gaseous AlBr3(py), name: tribromo(pyridine)aluminium by B2GP-PLYP-D3(BJ)//ωB97X-D3(BJ) (remark: not checked against measurements) => vertical ionization energy 9.59 eV, AIE 9.00 eV, EA_v 0.84 eV, EA_ad 1.33 eV, VDE (anion) 1.61 eV
Pb-substituted anatase TiO2 with 1 Pb on the Ti sublattice and 1 vacancy on the O sublattice per 16 f.u., lowest arrangement found, stress-free, space group Pm, the ideal anatase cell's axes a ≤ b, single domain at 0 K and fixed strain by GGA-PBEsol (remark: the same calculation in r2SCAN+rVV10 missed its lab check; a very soft mode makes the permittivity uncertain along one axis; functionals disagree over twofold along one direction; the cell is polar, so this may be a frozen ferroelectric's response) => directionally averaged static relative permittivity ε_r 139, static ε_r (E ∥ a) 51.0, static ε_r along b 339, zero-frequency relative permittivity for E ∥ c 28.1
a-In–Ga–Zn–O with cation ratio In:Ga:Zn = 3:1:2, Ga atom (bonded to 4 O at 1.84 to 1.88 Å), sample 6, generated by quenching, no defect introduced by LAK on r2SCAN geometries (remark: such values missed their lab check; a learned potential made the glass) => C_Q(⁷¹Ga) 20.2 MHz
bare TiN(100) slab, reaction C6H6N* + H2 → aniline + H* at a full inhibitor layer of aniline (bound by aniline → C6H6N* + ½ H2; 4.5 per nm²), cell footprint 1.78 nm² by RPBE//r2SCAN+rVV10 (remark: r2SCAN+rVV10 missed its lab check on layers' densities and losses) => energy barrier with respect to the adsorbed state 0.51 eV, saddle-point energy relative to the isolated reactants 0.74 eV, adsorbed-product state energy with respect to the isolated reactants 0.42 eV, net reaction energy with reactants and products at infinite separation 0.50 eV, by-product desorption energy 0.08 eV
surface-bound C2H2 on aluminum-terminated Al3Ti(110) by detailed balance with unit sticking on RPBE//rev-vdW-DF2 (remark: the same calculation in rev-vdW-DF2 missed its lab check on binding energies) => base-10 logarithm of the desorption rate constant in s⁻¹ at 200 °C 1.5, base-10 logarithm of the desorption rate constant in s⁻¹ at 300 °C 4.2, base-10 logarithm of the desorption rate constant in s⁻¹ at 400 °C 6.1
H-terminated Si(100)-(2×1), one H per surface dimer atom, reaction Si-H* + Si2Cl6 → Si-Cl* + SiH(SiCl3)Cl2, lateral cell area 1.18 nm², under 10 Pa of gas by transition-state theory on HSE06-D3(BJ)//r2SCAN+rVV10 (remark: r2SCAN+rVV10 missed its lab check on sticking probabilities) => Arrhenius parameter E_a for the rate constant from the adsorbed state at 250 °C 1.49 eV, log10 of the rate constant from the adsorbed state in s⁻¹ at 250 °C -1.7, log10(k_rev/s⁻¹) at 250 °C -0.8, log10 of the reactive sticking probability at 250 °C -13.2
a-In–Ga–Zn–O with cation ratio In:Ga:Zn = 1:2:1, 11 non-hydroxyl O atoms (those within 4 Å of the defect) at interstitial H (charge +1; as a hydroxyl; nearest metals Zn at 2.4 Å, Zn at 2.5 Å, Zn at 2.7 Å, Ga at 3.1 Å and Ga at 3.1 Å) by r2SCAN meta-GGA (remark: not checked against measurements; a learned potential made the glass; without the cell's charged background, about 0.2 eV higher per unit of positive charge) => average initial-state O 1s core-level binding energy shift relative to the same atoms in the defect-free structure 0.10 eV
amorphous TiO2 with 4.1 OH per nm², TiCl4 adsorbed on a full inhibitor layer of bis(dimethylamino)dimethylsilane (bound by SiMe2(NMe2)2 + H* → SiC4H12N* + C2H7N; 2.0 per nm²), less one molecule per cell,, 1.46 nm² cell by r2SCAN+rVV10 (remark: not checked against measurements; one patch of a glass that a learned potential made) => non-dissociative adsorption energy (negative if bound) -1.05 eV